First-principles data

According to HSE06, Ba vacancy in Ruddlesden-Popper Ba2ZrO4 (I4/mmm) has a charge-state transition level (0/-1) referenced to the VBM of 0.52 eV, a charge-state transition level (0/-1) under the CBM of 4.08 eV, a charge-state transition level (-1/-2) referenced to the VBM of 0.91 eV and a charge-state transition level (-1/-2) under the CBM of 3.70 eV. At the r2SCAN with HSE06 band edges level, C_O in O₃Rh₂(II) (4c site (0, 0.55, 0.25), most favorable growth conditions for this defect) (remark: further charges may be stable) shows an E_form at the VBM (q = 0) of 3.17 eV, an E_form at the VBM (q = -1) of 4.64 eV and an E_form at the VBM (q = -2) of 6.30 eV. According to r2SCAN, Au₂BaPt₃ (0001) (P6/mmm, no. 191) (a half-occupied layer of BaAu₂ termination above 3 Pt) has a displacement of surface barium atoms away from the middle of the slab of -0.52 angstrom and a displacement of surface gold atoms away from the middle of the slab of -0.02 angstrom. At the r2SCAN+rVV10 with HSE06 band edges level, Sb_S in S₃Sb₂ (C2/m, no. 12) (Wyckoff position 4i (0.13, 0, 1.07)) (remark: further charges may be stable) shows a charge-state transition level (+1/-1) referenced to the VBM of 0.82 eV and a charge-state transition level (+1/-1) under the CBM of 0.79 eV. According to r2SCAN+U, a neutral Fe vacancy in CaFeF5 (P21/c) (Fe-rich) has a formation enthalpy of 12.3 eV. At the DD-RSH-CAM level, V_O in B₆Ge₂O₁₆Sr₃ (P-1, no. 2) (Wyckoff position 2i (0.33, 0.93, 0.2)) (remark: further charges may be stable) shows a charge-state transition level (+2/0) referenced to the VBM of 5.53 eV and a charge-state transition level (+2/0) under the CBM of 3.42 eV. At the HSE06 level, Mo₂N₇Sr₅ (010) (P-1, no. 2) (Sr termination above N and N, from the bulk band edges) shows a CBM depth below vacuum of 0.1 eV. According to HSE06, BiRhS (100) (P2₁3, no. 198) (BiS termination above Rh, from the bulk band edges) has a CBM depth below vacuum of 4.1 eV. According to r2SCAN with HSE06 band edges, Hᵢ in Cd₄S₅Zn (R3m, no. 160) (at the allowed chemical potentials that minimize its formation energy) has a defect formation energy at mid-gap of 1.26 eV. At the HSE06 level, V_Zn in BiPSr₂Zn (P2₁/m, no. 11) (remark: further charges may be stable) shows a charge-state transition level (0/-2) referenced to the VBM of 0.28 eV and a charge-state transition level (0/-2) under the CBM of 0.55 eV. At the r2SCAN+rVV10 level, AgC₂F₆O₆S₂ (P-1, no. 2) shows an exfoliation energy per unit area of 9.6 meV/Å^2, an energy cost per atom of exfoliating a layer of 12 meV per atom, an ionisation energy of the monolayer of 7.42 eV and a monolayer EA of 6.62 eV. At the r2SCAN level, CdGe₂Nd₂ (110) (P4/mbm, no. 127) (Nd termination above 2 Cd and, on the other side, Ge termination above Nd₂Ge₂) shows a mean surface energy γ of 1.13 J m⁻² and a directionally averaged mean tensile surface stress f of 1.1 N/m.